First-principles data

[PBEsol] VAgZn2 (P4/mmm): θD from elastic constants = 334.9 K